Zn2SSe [Cm] was studied in DFT-LDA, where its energy relative to the Cm order with 44% unlike pairs equals 1.273 meV/atom.
HfZr2S2Te3Se [P1, #1] (Cm order with 31% unlike pairs) was studied in HSE06+D3(BJ) (remark: doubtful: it includes the strain energy of another functional's geometry), where its energy relative to the Cm order with 44% unlike pairs equals 3.563 meV/atom.